## NbSc2Zn [P4/mmm, no. 123], neutral scandium-on-niobium antisite (ScNb), 32-atom supercell, referenced to the pure elements
PET-OMat-S (machine-learned potential) results
E_f: -0.2 eV

## ordered Ga0.4Al0.6As0.6Sb0.4 [Imm2, no. 44], neutral vacant aluminum site (VAl) (next to 4 Sb), 30-atom supercell, referenced to the pure elements
PET-OMat-S (machine-learned potential) results
E_f: 1.9 eV

## MgO4SiZn [Pmc21, no. 26], neutral vacant silicon site (VSi), 28-atom supercell, referenced to the pure elements
DFT-PBEsol results
remark: doubtful: the cell isn't fully relaxed
E_f: 13.5 eV

## HfIrRhSc [F-43m, no. 216], neutral hafnium-on-rhodium antisite (HfRh), 32-atom supercell, referenced to the pure elements
PET-OMat-S (machine-learned potential) results
E_f: 2.7 eV

## NbWGeSi3 [P4mm], neutral Ge vacancy, 24-atom cell, from the pure elements
DFT-HSE06 results
remark: doubtful: it includes the strain energy of another functional's geometry
E_f: 3.1 eV

## Sc3NbPd12 [P4/mmm], neutral Pd vacancy (site 3 of 5), 32-atom cell, from the pure elements
DFT-r2SCAN results
E_f: 2.0 eV

## Cs2F6GaRb [Fm-3m, no. 225], neutral rubidium-on-cesium antisite (RbCs), 40-atom supercell, referenced to the pure elements
BLYP results
remark: doubtful: it includes the strain energy of another functional's geometry
E_f: 0.1 eV

## NiSiSr [P4/nmm, no. 129], neutral vacant nickel site (VNi), 24-atom supercell, referenced to the pure elements
DFT-r2SCAN results
E_f: 1.3 eV